DFT results

Compound  Space group  Method  N(E_F) with SOC [per eV per atom]
monoclinic CoNi2Te3  No. 11  r2SCAN+rVV10  0.50